First-principles data

With MACE-MPA-0 (machine-learned potential), we obtain for the CrB-type BNb(001) surface (7.9 Å slab) a surface energy of 2.90 J/m2.
Calculations on the NbP(11-20) surface (P-6m2, No. 187) (6.6 Å slab) with r²SCAN yield a density of states within about 0.2 eV of the Fermi level of 0.592 states/eV per atom.
Calculations on AlEuGa3 (I4mm, No. 107) with PET-OMat-S (machine-learned potential) yield a shear modulus (Hill average) of 14.00 GPa, a Young's modulus (Hill average) of 38.75 GPa, a highest zone-centre vibration of the computed cell of 329.7 cm⁻¹ and an energy of mixing from EuGa4 and EuAl4 in the I4/mmm structure of -7.856 meV/atom.
With revPBE+D3(BJ), we obtain for the Al(In) defect (site 3 of 3) in ordered In0.75Ga0.25S (P3m1, No. 156) (1/12 substitution) (remark: doubtful: it includes the strain energy of another functional's geometry) a substitution energy of -0.72 eV.
With GGA-PBEsol, we obtain for the Ag2PdSn(100) surface (Pmn2_1, No. 31) (9.4 Å slab) (remark: doubtful) a density of states within about 0.2 eV of the Fermi level of 0.406 states/eV per atom.
With DFT-LDA, we obtain for Zr substituting for Hf in rock-salt HfC (Fm-3m) (1 in 16) a substitution energy of 0.24 eV.
Calculations on In2Ga2AlAs5 (R3m) with PET-OMAD-S (machine-learned potential) yield a lowest optical phonon at the zone centre (negative if imaginary) of 33.25 cm⁻¹.
With PET-OMat-S (machine-learned potential), we obtain for CoFe2Mn (Cmmm, No. 65) a bulk modulus of 162 GPa.
With GGA-PBE, we obtain for ordered Sn0.5Si0.5O2 (P2_1/c, No. 14) a hole mass (harmonic mean over directions) of 1.595 m_e.
Calculations on the neutral Vac(Se) defect (next to 3 W) in NbS2Se2W (P3m1, No. 156) (24-atom supercell, referenced to the pure elements) with MACE-MPA-0 (machine-learned potential) (remark: doubtful: it includes the strain energy of another functional's geometry) yield a formation energy of 2.36 eV.
With GGA-PBE, we obtain for the AgCoCu3(010) surface (Imm2, No. 44) (7.3 Å slab) a spin polarisation near the Fermi level of -63.70 % and a largest spin moment on one atom of 1.907 μB.
With PBE+D3, we obtain for the pyrite-type O2Sn(001) surface (5.1 Å slab) an electron affinity of 6.60 eV. Experimentally, O2Sn (P42/mnm) has an electron affinity of 4.8 eV.
With r²SCAN, we obtain for Al2As6B3In (Cm, No. 8) a formation energy of -0.02 eV/atom.
With HSE, we obtain for a 2D form of ordered MoSeS0.5Te0.5 an electron affinity of 3.80 eV.
Calculations on ZrSeTe (P3m1) with PBE+D3(BJ) yield a lattice constant a of 3.801 Å and a lattice constant c of 6.346 Å.
With r²SCAN, we obtain for HfO8Si3 (Immm, No. 71) a density of 5.993 g/cm³, a mean distance to the nearest neighbour of 1.803 Å, a lattice constant a of 5.685 Å, a lattice constant b of 6.024 Å, a lattice constant c of 6.322 Å and a mean distance from Hf to its 6 nearest neighbours of 2.017 Å.